Crystal & Space group & Theory & Remark & ΔH$_{mix}$ relative to PbSe (Fm$\bar{3}$m) and PbTe (Fm$\bar{3}$m) [meV per atom] \\
\hline
Pb4Te3Se & Pm-3m & PBE0 & doubtful: it includes the strain energy of another functional's geometry & 28.75 \\